Simulation summary

[PBEsol+D3] GeS2 (P42/nmc), 2D form, 3 layers: ionization potential = 5.6 eV
[r²SCAN] sulvanite-type Cu3TaSe4 (P-43m), neutral Cu-on-Ta antisite, 32-atom cell: mean outward shift of the defect site's first shell of neighbours = -0.041 Å, largest shift of a host atom = 0.063 Å
[r²SCAN] IrRhAl2(110) surface (P4/mmm), 10.5 Å film: calculated band gap = 0.0 eV
[PW91] W4Cr (R-3m), (0001) surface, 9.0 Å film (remark: doubtful: it includes the strain energy of another functional's geometry): surface energy = 3.6 J/m²
[DFT-LDA] Sc4AlInN6 (C2/m): mean electron mass = 0.40 electron masses
[GGA-PBE] WHfS2Te2 (P-6m2), neutral point defect V_S, 24-atom cell, from the pure elements (remark: doubtful: it includes the strain energy of another functional's geometry): defect formation energy = 2.1 eV
[EAM (force field)] TiAl2 (I41/amd), (001) surface, 6.1 Å film: surface energy = 1.1 J/m²
[GGA-PBE] Ge2N2O (Cmc21), (010) surface, 8.8 Å film: surface energy = 1.4 J/m²